DFT results

- Co3Pd5 in P4/mmm: DFT (r2SCAN) frequency of the lowest Γ-point optical mode (negative values denote imaginary frequencies) 61.21 1/cm
- Si5CSn4 in R3m: PET-OMAD-S (machine-learned potential) frequency of the lowest Γ-point optical mode (negative values denote imaginary frequencies) 36.85 1/cm
- KSe2V in P6_3/mmc, #194: MACE-MPA-0 (machine-learned potential) frequency of the lowest Γ-point optical mode (negative values denote imaginary frequencies) 36.50 1/cm
- La4CoPdSn8 in Cm: PET-OMat-S (machine-learned potential) frequency of the lowest Γ-point optical mode (negative values denote imaginary frequencies) 33.40 1/cm
- ordered Sn0.5Ge0.5Te2 in P-42c, #112: MACE-MPA-0 (machine-learned potential) frequency of the lowest Γ-point optical mode (negative values denote imaginary frequencies) 27.19 1/cm
- Ru4O5 in Cmcm: DFT (PBEsol) frequency of the lowest Γ-point optical mode (negative values denote imaginary frequencies) -162.4 1/cm
- NiPdSn2 in P4mm, #99: SevenNet-l3i5 (machine-learned potential) frequency of the lowest Γ-point optical mode (negative values denote imaginary frequencies) 32.69 1/cm
- HfMnPt2 in P4/mmm: DFT (PBEsol) frequency of the lowest Γ-point optical mode (negative values denote imaginary frequencies) 95.00 1/cm
- Cr5Ir in P4/mmm, #123: MACE-MPA-0 (machine-learned potential) frequency of the lowest Γ-point optical mode (negative values denote imaginary frequencies) 97.50 1/cm
- GaLa2Te in R-3m, #166: hybrid DFT (HSE06) frequency of the lowest Γ-point optical mode (negative values denote imaginary frequencies) 93.92 1/cm
- Ba2Ag2ZnO2Se2 in I4/mmm: SevenNet-0+D3(BJ) (machine-learned potential) frequency of the lowest Γ-point optical mode (negative values denote imaginary frequencies) 44.18 1/cm
- Au4PtSc5 in P4/mmm, #123: PET-OMat-S (machine-learned potential) frequency of the lowest Γ-point optical mode (negative values denote imaginary frequencies) 35.77 1/cm
- C10H22MnN4O16P4 in P-1, at 5 GPa: r2SCAN+rVV10 frequency of the lowest Γ-point optical mode (negative values denote imaginary frequencies) 65.17 1/cm
- Ir8Ni in I4/mmm, #139: PET-OMat-S (machine-learned potential) frequency of the lowest Γ-point optical mode (negative values denote imaginary frequencies) 105.3 1/cm
- Cu3V in Fm-3m, #225: N12 frequency of the lowest Γ-point optical mode (negative values denote imaginary frequencies) 182.4 1/cm
- CH6BF4N3 in R3m, #160, pressure: 1 GPa: r2SCAN+D3(BJ) frequency of the lowest Γ-point optical mode (negative values denote imaginary frequencies) 31.98 1/cm